First-principles data

| compound | space group | system | method | remark | result |
|---|---|---|---|---|---|
| elementary step Zr(C2H5)Br3* → ZrBr3* + C2H5* on the Al-terminated D0₂₃-ZrAl3(110) slab | - | - | rev-vdW-DF2 | this method missed its lab check | activation barrier from the adsorbed reactant 0.56 eV |
| Ge(100)-(2×1), with one H on each dimer atom | - | O atom (in HO3Ru; bonded to H and Ru, and to Ge of the surface) of reacted RuO4 (split into GeHO3Ru (with GeH from the slab, on Ge) and O (on Ge)), coverage 0.78 per nm² | PBEsol ΔSCF on r2SCAN+rVV10 geometries | not checked against measurements; other products may be lower; less sure, as electrons probably drifted into a level that the hole pulls down | core-level O 1s binding-energy shift (relative to O bonded to Ru in gaseous RuO4) -3.42 eV |
| HfSiO4 | #141 | Mn_Si | HSE06 hybrid DFT | - | distance from the Mn atom to its nearest neighbour, O (charge +2) 1.61 Å; displacement of the Mn atom from the lattice site (charge +2) 0.00 Å; distance from the Mn atom to its nearest neighbour, O (charge +1) 1.66 Å; displacement of the Mn atom from the lattice site (charge +1) 0.00 Å; distance from the Mn atom to its nearest neighbour, O (charge 0) 1.73 Å; displacement of the Mn atom from the lattice site (charge 0) 0.00 Å |
| Al(CH2CHCH2)(CH3)2 on Al-terminated Ni2Al3(10-11) | - | - | RPBE//rev-vdW-DF2 | the same calculation in rev-vdW-DF2 missed its lab check on binding energies | harmonic free energy of adsorption at 10 Pa (200 °C) 0.33 eV; harmonic free energy of adsorption at 10 Pa (300 °C) 0.63 eV; harmonic free energy of adsorption at 10 Pa (400 °C) 0.92 eV |
| SiCl3 adsorbed on the Si-terminated NiSi2(111) surface pre-covered by 7.8 O nm⁻² | - | 1.15 nm² cell | rev-vdW-DF2 | the surface itself rearranges; the layer rearranges into a lower form than its reference; the layer has a lower arrangement that the search missed; the search may have missed a lower arrangement of the layer; may include a further rebuilding of the surface | net Bader charge on the adsorbate -0.05 e; work function change on adsorption 0.15 eV; highest harmonic wavenumber of the adsorbate 509 cm-1 |
| dissociation of adsorbed PFO into adsorbed PO and F on Rh(100) | - | - | RPBE//rev-vdW-DF2 | - | activation barrier from the adsorbed reactant 0.94 eV |
| cassiterite (SnO2) | - | C_O, charge +3, spin 1/2, about C1 symmetry, nucleus: Sn with 5 O at 2.00 to 2.04 Å, 2.81 Å from the atom with the most spin | DD-PBE0 on HSE06 geometries | this charge is never the stable one; a lower, rearranged state exists | net spin on the atom (in its Voronoi cell) 0.045 electrons |
| uncovered, distorted (100) face of TaN in its cubic phase | - | C atom (bonded to H and 2 C, and to Ta of the surface; C-C 1.49 Å, C-surface Ta 2.29 Å; one of 2 alike) of intact adsorbed benzene, coverage 0.65 per nm² | PBEsol ΔSCF on r2SCAN+rVV10 geometries | not checked against measurements; the thin slab distorts; the surface is metastable, as it has a lower form; the slab is probably too thin, so it may be 0.4 eV off | core-level C 1s binding-energy shift (relative to C bonded to H and 2 C in gaseous C6H6, after adding the adsorbate-free surface's work function) -2.69 eV |
| formation of CH3N(CH3)SiH2GeH3 from SiH3N(CH3)2 and GeH2 via gas-phase insertion | - | - | CCSD(T)//ωB97X-D3(BJ) | the same calculation in ωB97M-V missed its lab check on activation energies; part of the path wasn't followed, so the barrier may be higher; its basis overbinds saddles with such heavy atoms, so the barrier is probably too low | transition-state enthalpy at 298 K (relative to the separated reactants, singlet path) -54.3 kJ/mol |
| an extra V atom in amorphous Ti47N33O20 | - | relaxed from the largest voids, mean over sites | r2SCAN meta-GGA | a learned potential made the glass | Bader charge of V (at rest) 1.34 e; Bader volume of V (at rest) 10.0 Å³; magnetic moment of V (at rest) 1.40 μB; distance from V to its nearest atom (at rest) 1.95 Å |
| amorphous In-Ga-Zn oxide (In:Ga:Zn = 3:2:1) | - | O atom (neighbours Ga at 1.87 Å (which has 5 O), Zn at 2.02 Å (4 O), Zn at 2.03 Å (5 O), In at 2.20 Å (6 O)), defect-free, quenched sample 1, 1 eV broadening, energy scale calibrated to ZnO's measured peak | r2SCAN with a full core hole | such values missed their lab check; a learned potential made the glass | onset of the O K-edge absorption (where the cross-section reaches 0.25 Mb) 532.44 eV; centroid of the O K-edge absorption (over 528 to 548 eV) 538.75 eV; peak energy of the O K-edge absorption (1st of 4 peaks) 534.3 eV; peak energy of the O K-edge absorption (2nd of 4 peaks) 536.2 eV; peak energy of the O K-edge absorption (3rd of 4 peaks) 538.3 eV; peak energy of the O K-edge absorption (4th of 4 peaks) 544.1 eV |
| Al2Sc | #227 | suspended 0.8 nm diameter [110]-oriented nanowire, 15 atoms per repeat, as Al10Sc5, 300 K, current along the wire | r2SCAN meta-GGA | not checked against measurements; magnetic here, unlike the bulk, perhaps spuriously; very sensitive to the Fermi level | ballistic conductance (Fermi level shifted by -0.2 eV) 1.81 G₀; ballistic conductance (Fermi level shifted by -0.1 eV) 1.93 G₀; ballistic conductance (Fermi level shifted by +0.1 eV) 2.37 G₀; ballistic conductance (Fermi level shifted by +0.2 eV) 2.68 G₀ |
| bare TiN(100) | - | ordered monolayer of the alcohol C18H38O (R-OH → RO* + ½ H2, R = octadecyl), 3.74 molecules per nm², 1 per cell | rev-vdW-DF2 | this kind of calculation missed its lab check; such tilts were far too large | tilt of the tails from the surface normal 48 degrees |
| Ta interstitial in a-Ru46W28N26 | - | relaxed from the largest voids, mean over sites | RPBE on r2SCAN geometries | the same calculation in r2SCAN missed its lab check; a learned potential made the glass; some hops end in hardly any well; the glass settled further at some sites; single hops understate the barrier to diffusion | barrier of the easiest single hop 1.26 eV; solution energy at the easiest hop's saddle (against bulk Ta) 0.60 eV |
| ZrSiO4 | #141 | N_O–F_O, charge +1, spin 1/2, about Cs symmetry, nucleus: Si with 3 O at 1.62 to 1.63 Å and 1 N at 1.74 Å, 1.74 Å from the atom with the most spin | HSE06 hybrid DFT | the isotropic part lacks core polarization | principal ²⁹Si hyperfine value (smallest in size) 32.1 MHz; principal ²⁹Si hyperfine value (middle in size) 33.2 MHz; principal ²⁹Si hyperfine value (largest in size) 35.7 MHz |
| Ruddlesden-Popper Sr4Ti3O10 with 1 La_Sr + 1 Na_Sr in a supercell of 2 formula units | - | lowest arrangement found, stress-free, space group P1, the ideal Ruddlesden-Popper cell's axes a ≤ b | PBEsol on r2SCAN+rVV10 geometries | not checked against measurements; the Ruddlesden-Popper cell can't hold tilts that may lower it | mean Born effective charge of Na along a 1.13 e; mean Born effective charge of Na along b 1.11 e; mean Born effective charge of Na along c 1.42 e; mean Born effective charge of Sr along a 2.44 e; mean Born effective charge of Sr along b 2.47 e; mean Born effective charge of Sr along c 2.72 e |
| amorphous Ta2O5 surface bearing 4.7 OH groups per nm² | - | reaction O-H* + Zr(NEtMe)4 → O-Zr(NEtMe)3* + HNEtMe (first ligand exchange), 1.27 nm² cell | rev-vdW-DF2//r2SCAN+rVV10 | not checked against measurements; one patch of a glass that a learned potential made | reaction energy (from the separated reactants to the separated products) -1.53 eV; reaction energy (from the separated reactants to the separated products, at the best site found) -2.16 eV; reaction energy (from the separated reactants to the adsorbed products, before desorption) -2.49 eV; desorption energy of the gaseous product 0.96 eV |
| amorphous GaZnO_x (Ga/Zn = 1/1) | - | O atom (neighbours Ga at 1.87 Å (which has 4 O), Ga at 1.87 Å (4 O), Zn at 2.04 Å (4 O), Zn at 2.41 Å (4 O); 3.22 Å from the defect) at an O vacancy holding one H (charge -1; as H on metal; the missing O was bonded to 1 Ga and 2 Zn; nearest metals Zn at 1.5 Å, Zn at 2.1 Å, Ga at 2.7 Å, Ga at 2.9 Å and Ga at 3.4 Å) | r2SCAN meta-GGA | such values missed their lab check; a learned potential made the glass; metals trap two of the electrons | quadrupole coupling C_Q of ¹⁷O 2.73 MHz; field-gradient asymmetry η 0.56 |
| clean monoclinic HfO2(001) surface | - | F atom (in F4Mo; bonded to Mo, and to Hf of the surface) of reacted MoF6 (split into F4Mo (on Hf and O) and 2 × F (on Hf)), coverage 0.95 per nm² | r2SCAN ΔSCF on r2SCAN+rVV10 geometries | its lab check passed, but had no case like this; the surface is metastable, as it has a lower form; other products may be lower | core-level F 1s binding energy (from the vacuum level of the adsorbate-free surface, calibrated to one measured line) 691.40 eV |
| α-cristobalite SiO2(101) with a single-silanol density of 4.9 nm⁻² | - | reaction O-SnBr3* + NH3 → O-SnBr2(NH2)* + HBr (co-reactant's ligand exchange; following O-H* + SnBr4 → O-SnBr3* + HBr; the grafted Sn is bonded to one O of the surface), 1.63 nm² cell | transition-state theory on rev-vdW-DF2//r2SCAN+rVV10 | r2SCAN+rVV10 missed its lab check on barriers; the products lie above the transition state | log10 of the rate of crossing the barrier in s⁻¹ (from the gas at 1 Torr, per free site, 200 °C) -0.5; log10 of the rate of crossing the barrier in s⁻¹ (from the gas at 1 Torr, per free site, 300 °C) -0.3; log10 of the rate of crossing the barrier in s⁻¹ (from the gas at 1 Torr, per free site, 400 °C) -0.1; log10 of the rate constant of crossing the barrier in s⁻¹ (from the adsorbed state, 100 °C) -3.3; log10 of the rate constant of crossing the barrier in s⁻¹ (from the adsorbed state, 200 °C) 0.0; log10 of the rate constant of crossing the barrier in s⁻¹ (from the adsorbed state, 300 °C) 2.2 |
| HfO2:Sr (Pca2₁, 3.12% cation-site substitution, 1.56% of O sites vacant for charge balance) | - | (001) film at +2% biaxial strain, one quasi-random Hf31SrO63 cell, uniform polarization reversal through the tetragonal structure | HSE06 on r2SCAN+rVV10 geometries | the tetragonal structure is no minimum here, so the path may pass by others | calculated band gap (at the transition state) 5.74 eV |
| ZnInGaO4 | #160 | Sr_Zn, ordered model, neutral, 1e20 defects/cm³, averaged over directions | HSE06 (partly with r2SCAN force constants) + T-matrix and Boltzmann transport | the same calculation in r2SCAN missed its lab check; the real, disordered material conducts heat much less well | lattice thermal conductivity at 200 K 25.6 W/(m K); lattice thermal conductivity at 400 K 12.7 W/(m K); lattice thermal conductivity at 600 K 8.59 W/(m K) |
| amorphous oxide with a metal composition of In:Ga:Zn = 3:1:1 | - | Zn atom (neighbours O at 1.93, 1.94 and 2.01 Å; H at 1.68 Å; nearest metal Zn at 3.03 Å; 1.68 Å from the defect) at an O vacancy holding one H (charge +1; as H on metal; the missing O was bonded to 2 In and 2 Zn; nearest metals Zn at 1.9 Å, Zn at 1.9 Å, In at 2.1 Å, In at 2.5 Å and Zn at 3.7 Å) | LAK on r2SCAN geometries | such values missed their lab check; a learned potential made the glass | quadrupole coupling C_Q of ⁶⁷Zn -9.0 MHz; field-gradient asymmetry η 0.55 |
| amorphous Si2N2O surface with 1.7 NH2/nm², 3.4 OH/nm² and 3.4 NH/nm² | - | etch step (*O)2Si(OH)2 + H2O(g) → (*O)Si(OH)3 + *OH (H2O breaking the Si-O back bond, with a neighbouring group of the surface as the proton's relay; once the site has reacted with 1 H2O), at the Si that starts bonded to O at 1.60, O at 1.63, O at 1.63 and O at 1.63 Å, whose 1.63 Å bond breaks, 1.18 nm² cell | RPBE//r2SCAN+rVV10 | not checked against measurements; its edge-sharing tetrahedra may be unusually reactive; one patch of a glass that a learned potential made; one site of one small amorphous model; the surface is metastable, as it has a lower form | reaction energy (from the separated reactants to the product) -0.18 eV |
| am-Ga2O3 | - | O atom (bonded to 3 Ga; 2.64 Å from the defect) at an O vacancy (charge +2; the missing O was bonded to 3 Ga; nearest metals Ga at 1.6 Å, Ga at 2.5 Å, Ga at 2.7 Å, Ga at 3.2 Å and Ga at 3.3 Å) | HSE06 on r2SCAN geometries | such values missed their lab check; a learned potential made the glass | quadrupole coupling C_Q of ¹⁷O 6.75 MHz |
| bixbyite Sc2O3 | - | F_O, net spin 0 μB at charge +1 and 1 μB at charge 0 | HSE06 hybrid DFT | such energies were too low in their lab check | vertical photoionization energy (electron release from charge 0) 1.76 eV; vertical emission energy if radiative (hole capture at charge 0) 3.95 eV |
| Mo segregant at the coincidence interface between Ir(111) and β-Si3N4(0001) | - | one solute atom per 1.60 nm², matched at 25:3 surface cells, rotated by 30°, Si3N4 strained by 3.2% and 3.2% | RPBE | the same calculation in r2SCAN missed its lab check; an idealized interface, with no sites tried inside the Si3N4; the fracture surfaces are metastable; includes a transfer of charge that parted faces wouldn't have | Rice-Wang change in the work of separation per solute atom (negative if embrittling) (solute on the Si3N4 fracture surface) 2.83 eV |
| amorphous In-Zn oxide (In:Zn = 1:3) | - | O atom (of a hydroxyl; neighbours Zn at 1.92 Å (which has 4 O), Zn at 2.13 Å (4 O); H at 0.967 Å; 0.97 Å from the defect) at interstitial H (charge -1; as a hydroxyl; nearest metals Zn at 2.5 Å, Zn at 2.6 Å, Zn at 2.7 Å, Zn at 2.7 Å and In at 2.9 Å) | HSE06 ΔSCF on r2SCAN geometries | a learned potential made the glass; it may ionize in a larger cell; metals trap two of the electrons, and in HSE06 such forms are almost never as stable as charge +1; includes a lasting rearrangement of the glass; without the cell's charged background, about 0.2 eV higher per unit of positive charge | core-level O 1s binding-energy shift (relative to its element's mean in the defect-free film) 0.55 eV |
| reaction MoH2(EtCp)2* + H* → MoH2(EtCp)* + EtCpH* on Mo(110) precovered with 9.1 H per nm² | - | 1.75 nm² cell, EtCpH: 1-ethylcyclopentadiene | harmonic transition-state theory on rev-vdW-DF2 | this method missed its lab check on clean surfaces' barriers; an adsorbate's ring lies on the surface, and has nearly left its metal; the barrier may be too low, as DFT didn't follow the whole path; DFT didn't follow the whole path; may be too fast, as any rise to the separated fragments isn't counted | log10 of the forward rate constant in s⁻¹ (200 °C, per site at unit coverages) -18.8; log10 of the forward rate constant in s⁻¹ (300 °C, per site at unit coverages) -13.4; log10 of the forward rate constant in s⁻¹ (400 °C, per site at unit coverages) -9.5 |
| first transition state in the aqueous cleavage of the Si-O bond of Si-OH at a corner of the cube Si8O12, whose other corners bear H (a cluster model of SiO2) by HF2⁻ | - | 3 further explicit waters, etchant at 1 mol/L, associative path; at this point: Si-F forms | B3LYP-D4/C-PCM | - | Si-O distance (bond to the leaving group) 1.641 Å; magnitude of the imaginary frequency 171 cm-1; Si-F distance (forming bond) 2.204 Å; angle between the forming bond and the bond to the leaving group 78 degrees |
| otherwise clean (110)-oriented InAs surface | - | reaction AsH2* + H* → AsH* + H2(g) (elimination from an adsorbed fragment; the group's H leaves with the other site's H, and its As atom bonds to that site) at two bonded surface atoms (In-AsH2 and As-H), 1.57 nm² cell | ωB97M-V//r2SCAN+rVV10 | not checked against measurements; the surface rearranged as it relaxed | reaction energy (to the separated products) 0.74 eV; reaction energy (to the adsorbed products, before desorption) 0.64 eV; desorption energy of the gaseous product 0.10 eV |
| amorphous InGaO_x (In/Ga = 1/2) | - | O atom (neighbours Ga at 1.84 Å (which has 4 O), Ga at 1.84 Å (4 O), Ga at 1.89 Å (5 O)), defect-free, quenched sample 3 | r2SCAN ΔSCF | not checked against measurements; a learned potential made the glass | core-level O 1s binding-energy shift (relative to its element's mean in the defect-free film) 1.11 eV |